{"compound": "stack of 6 WS₂ monolayers in AbA/BcB/AbA/BcB/CaC/AbA order from the bottom", "system": "stacking listed bottom to top, anions in uppercase", "method": "HSE06 on r2SCAN+rVV10 geometries", "remark": "not checked against measurements", "contribution of layer 6 from the bottom to the valence band maximum [%]": 11, "E_CBM at K w.r.t. the vacuum above the top surface [eV]": -3.950, "fraction of the CBM state localized on layer 1 from the bottom [%]": 0.00, "fraction of the CBM state localized on layer 2 from the bottom [%]": 0.00, "fraction of the CBM state localized on layer 3 from the bottom [%]": 100, "fraction of the CBM state localized on layer 4 from the bottom [%]": 0.00}